Simulation summary

Ba2YGaS5 (Cmc21) by r2SCAN+rVV10 and r2SCAN => largest longitudinal piezoelectric stress constant 0.13 C m⁻², maximum longitudinal piezoelectric strain coefficient 6.9 pC/N, largest shear component of the piezoelectric strain tensor 12.7 pC/N, absolute hydrostatic piezoelectric constant dh 1.9 pC/N, maximum longitudinal piezoelectric voltage coefficient g33* 65.5 mV m/N, largest electromechanical coupling k_t² 0.2 %
BaCuScSe3 (Cmcm), at 300 K by r2SCAN => v_median of heat carriers along the axis of largest κ 1.7 km/s, median lifetime of phonons carrying heat along the best-conducting direction 7.3 ps
tetragonal CuIn3P2S2 (P-4m2) by r2SCAN => percentage change in lattice constant a for a volume change of 1% 0.31, Δc/c (%) per 1% ΔV/V 0.38
Cu2ZrTe3 (C2/m), electrons by r2SCAN + SOC (remark: The undoped crystal's own electrons and holes change the coefficient by 10 μV/K or more up to 10²⁰ per cm³ at 300 K, up to 10²⁰ at 600 K and up to 10²⁰ at 900 K, and the second set's often at heavier doping and lower temperature too. Those values hang on the overlap, and on giving electrons and holes the same relaxation time. r2SCAN can close a real gap. HSE06 gives these bands a gap of 0.19 eV) => thermoelectric power (TEP) at 600 K with doping of 1e+18 per cubic centimetre -9 uV/K, thermoelectric power (TEP) at 600 K with doping of 1e+19 per cubic centimetre -17 uV/K, thermoelectric power (TEP) at 600 K with doping of 1e+20 per cubic centimetre -79 uV/K, thermoelectric power (TEP) at 600 K with doping of 1e+21 per cubic centimetre -41 uV/K
monoclinic Ba2Cu2ThS5 (C2/m), n-type conduction by HSE06 + SOC => thermoelectric power (TEP) at 600 K with doping of 1e+18 per cubic centimetre -525 uV/K, thermoelectric power (TEP) at 600 K with doping of 1e+19 per cubic centimetre -329 uV/K, thermoelectric power (TEP) at 600 K with doping of 1e+20 per cubic centimetre -150 uV/K, thermoelectric power (TEP) at 600 K with doping of 1e+21 per cubic centimetre -34 uV/K
rhombohedral AgIn2SbO6 (R3) by r2SCAN => average electronic contribution to the dielectric constant 4.66
monoclinic Ba3PtAl10O20 (C2/m), free holes by r2SCAN + SOC => thermoelectric power (TEP) at 900 K with doping of 1e+18 per cubic centimetre 709 uV/K, thermoelectric power (TEP) at 900 K with doping of 1e+19 per cubic centimetre 511 uV/K, thermoelectric power (TEP) at 900 K with doping of 1e+20 per cubic centimetre 311 uV/K, thermoelectric power (TEP) at 900 K with doping of 1e+21 per cubic centimetre 93 uV/K
tetragonal Zr2Pt2AlBi (I-42d) by r2SCAN (remark: without LO-TO splitting) => highest Γ-point phonon frequency 301 cm⁻¹